DFT results

TiRhCoZn [F-43m, cubic], neutral Co_Zn defect, 32-atom cell, from the pure elements by PET-OMat-S (machine-learned potential) => defect formation energy 1.3 eV
CaLa2Ag5Au [Amm2, orthorhombic] by vdW-DF2 => calculated band gap 0.0 eV
Sc2BiS [R-3m, rhombohedral], (11-20) surface plane, 7.6 Å film by DFT-r2SCAN => density of states within about 0.2 eV of the Fermi level 0.539 states/eV per atom
TaSi2 [P3212], Pd substituting for Si, 1 in 18 by DFT-r2SCAN => substitution energy 0.9 eV
SrPdF4 [I4/mcm, tetragonal] by DD-RSH-CAM (remark: doubtful) => calculated widest gap near the Fermi level 7.677 eV
YRhZn [P-62m, hexagonal] by DFT-PBEsol => energy of formation -0.7 eV/atom
CdS [P42/mnm, tetragonal] by HISS => calculated smallest direct gap 2.744 eV; vs experimental value: CdS (P63mc): band gap = 2.53 eV (298 K)
Pt5Cu6Zn [Immm, orthorhombic], (001) surface plane, 17.1 Å film by vdW-DF3-opt2 => work function 5.5 eV
Sr3VSi2O8 [P-3m1, trigonal], P_Si defect, 1 in 6 by r2SCAN+D3(BJ)-ATM (remark: doubtful) => net spin moment of the cell 9.926 μB
L21 ZrPd2In, (110) surface plane, 6.9 Å film by DFT-HSE06 => calculated band gap 0.0 eV; vs experimental value: bulk ZrPd2In (Heusler, Fm-3m): band gap = 0 eV (a metal, no gap)
ilmenite CdSnO3, vanadium-for-Sn substitution, 1 in 8 by DFT-r2SCAN => net spin moment of the cell 0.998 μB, largest spin moment on one atom 0.842 μB
rock-salt InAs [Fm-3m], Sc substituting for In, 1 in 16 by r2SCAN-L => density of states within about 0.4 eV of the Fermi level 0.519 states/eV per atom